Simulation summary

GaTeCl [Pnnm], two-dimensional crystal, N = 2 layers | PBE+D3 | ionization energy: 6.6 eV